DFT results

At the r2SCAN level, interstitial F at the coincidence interface of Si-terminated CoSi2(111) with Ta-terminated WC-type TaN(0001) (one solute atom per 0.86 nm², matched at 7:12 surface cells, rotated by 10.9°, TaN strained by -2.2% and -2.2%) (remark: not checked against measurements; an idealized interface, with no sites tried inside the TaN) shows a segregation energy from its most stable form, which pushes one Co off its site into an interstice, in bulk CoSi2 (negative if bound) (most stable site) of -0.98 eV.